First-principles data

Compound; Case; Functional; Remark; Result
C on O's site with added F near the interface of amorphous Al2O3 on amorphous InGaZnO4; 2.8 Å into the amorphous InGaZnO4 from interface 1; TASK; "one site in one model; shallow levels aren't counted; includes a wider rearrangement of the stack"; stable charge with the Fermi level at the VBM of amorphous InGaZnO4 5 e
N-decorated O vacancy near the interface of amorphous SiO2 on amorphous InGaZnO4 (interface model 2); within non-crystalline InGaZnO4, 6.6 Å from interface no. 1; DFT-r2SCAN; "one site in one model; shallow levels aren't counted; the passivant doesn't stay bonded at the defect; the defect moves or rebonds away from this site; includes a wider rearrangement of the stack; a more oxidized form may be more stable"; stable charge with the Fermi level at the VBM of amorphous InGaZnO4 5 e
interstitial O atom in the vicinity of the a-HfO2/a-InGaZnO4 interface; 6.1 Å into the amorphous InGaZnO4 from interface 1, bonded to 1 In + 1 O + 1 Zn at charge 0, bonded to 3 Ga + 1 In at charge -2; HISS; "one site in one model; shallow levels aren't counted"; "stable charge with the Fermi level at the VBM of amorphous InGaZnO4 0.00 e; stable charge with the Fermi level at the CBM of amorphous InGaZnO4 -2 e"